Simulation summary

Calculations on the reaction SiMe3(NMe2) → SiMe3* + NMe2* (with further changes of bonds; SiMe3(NMe2) = (dimethylamino)trimethylsilane) on a-HfO2 slab with 6.7 surface OH per nm² (1.19 nm² periodic slab model) with ωB97M-V//r2SCAN+rVV10 (remark: r2SCAN+rVV10 missed its lab check on barriers; one patch of a glass that a learned potential made) yield a surface reaction barrier starting from the adsorbed state of 1.47 eV and an E_TS − E(separated reactants) of 0.15 eV.
With rev-vdW-DF2//r2SCAN+rVV10, we obtain for the reaction PH2(tBu) → PH(tBu)* + H* (PH2(tBu) = (tert-butyl)phosphine) on clean p(2×2)-reconstructed Si(100) surface with asymmetric dimers (1.18 nm² periodic slab model) (remark: r2SCAN+rVV10 missed its lab check on barriers; a lower path may exist) a surface reaction barrier starting from the adsorbed state of 0.49 eV and an E_TS − E(separated reactants) of -1.11 eV.
With r2SCAN+rVV10, we obtain for the reaction O-AlMe2* + O3 → O-AlMe(CH2-OOOH)* (oxidant's insertion; following O-H* + AlMe3 → O-AlMe2* + CH4; the grafted Al is bonded to one O and one OH of the surface) on hydroxylated α-Al2O3(0001) with 15.3 bridging OH/nm² (1.37 nm² simulation cell) (remark: not checked against measurements; a higher saddle may lie on the way; an electron probably moves on adsorption; its electronic state is in doubt; one determinant describes ozone poorly; the surface has already gained unpaired spins) a barrier height referenced to the adsorbed state of 0.95 eV and an overall energy barrier (largest rise from any state to a later one) of 0.95 eV.
With optB88-vdW//r2SCAN+rVV10, we obtain for the reaction OH* + OctPO3H2 → C8H18O3P* + H2O (OctPO3H2 = octylphosphonic acid) on methylated amorphous SiO2 (a model of SiOCH), with 2.8 Si-CH3 and 1.4 OH per nm² (2.90 nm² cell) (remark: r2SCAN+rVV10 missed its lab check on barriers; one patch of a glass that a learned potential made; the slab may have a lower form) a surface reaction barrier starting from the adsorbed state of 0.84 eV and an E_TS − E(separated reactants) of -0.89 eV.
Calculations on the etch step F2(g) → F (on a further Ge) + F (on its neighbour Si and the site's own Ge), with the surface's Si-Ge (the named bond) parted (the first reaction of F2 near the Ge-Si back bond of (*Si)2(*SiF)GeF) on Si0.5Ge0.5(100) 2×1 with a single F bonded to each dimer atom (at a site where one Si atom starts bonded to Si at 2.35, Ge at 2.39, Ge at 2.40, Ge at 2.40 Å, 1.22 nm² cell) with HSE06-D3(BJ)//r2SCAN+rVV10 (remark: r2SCAN+rVV10 missed its lab check on barriers; another bond may react more easily; one random arrangement of the alloy) yield an E(TS) − E(adsorbed state) of 0.13 eV, a transition-state energy vs. reactants at infinite separation of 0.09 eV, a barrier height for the reverse reaction of 4.78 eV and an overall barrier (largest rise from any state to a later one) of 0.13 eV.
Calculations on the etch step (*N)3Si(NH2) + HF(g) + NH3(g) → (*N)2SiF(NH2) + *NH + NH3(g) (HF breaking the Si-N back bond, with NH3 as the proton's relay) on amorphous Si3N4 with 4.3 NH2 and 4.3 NH per nm² (at the Si that starts bonded to N at 1.72, N at 1.75, N at 1.77 and N at 1.77 Å, whose 1.77 Å bond breaks, 1.16 nm² cell) with RPBE//r2SCAN+rVV10 (remark: r2SCAN+rVV10 missed its lab check on barriers; its edge-sharing tetrahedra may be unusually reactive; one patch of a glass that a learned potential made; one site of one small amorphous model; the surface is metastable, as it has a lower form) yield an E_act (adsorbed reactants → TS) of 2.11 eV, a relative TS energy (separated reactants = 0) of 1.43 eV and a backward barrier from the surface-bound products of 2.09 eV.
Calculations on the reaction Si2H6(g) → Si2H5* + H* (dissociative adsorption) at the two atoms of one dimer (bare Ge and bare Ge) on clean Ge(001)-2×1 (2.56 nm² cell) with rev-vdW-DF2//r2SCAN+rVV10 (remark: r2SCAN+rVV10 missed its lab check on barriers) yield a barrier height referenced to the adsorbed state of 0.57 eV, a saddle-point energy relative to the separated reactants of 0.14 eV, a reverse activation barrier E_a(rev) of 1.55 eV and an overall energy barrier (largest rise from any state to a later one) of 0.57 eV.
Calculations on the reaction AcOH → OAc* + H* (by O-H scission; AcOH = acetic acid) on native oxide of tungsten, modeled as amorphous WO3 with 4.1 OH per nm² (1.46 nm² periodic slab model) with ωB97M-V//r2SCAN+rVV10 (remark: r2SCAN+rVV10 missed its lab check on barriers; a higher saddle may lie on the way; an unconfirmed saddle; one patch of a glass that a learned potential made) yield a surface reaction barrier starting from the adsorbed state of 0.89 eV and an E_TS − E(separated reactants) of -0.19 eV.
Calculations on the etch step *RuCl3 + *Cl → RuCl4(g) (the Ru is an adatom, and takes Cl from the terrace) on Ru(0001) + 6.0 Cl nm⁻² (terrace) (in-plane supercell area: 1.01 nm2) with RPBE//r2SCAN+rVV10 (remark: not checked against measurements) yield an energy barrier of 0.00 eV and a backward barrier from the adsorbed product state of 0.36 eV.